DFT results

At the GGA-PBEsol level, a neutral rhodium vacancy (V_Rh) in LaRh2CoGa4 (space group R-3m, #166) (supercell size: 32 atoms) shows a DOS within ~0.4 eV of EF of 0.508 states/eV per atom. At the r²SCAN level, Rb2BaCd2S4 (space group C2/m, #12) shows a formation energy from the elements of -1.4 eV per atom.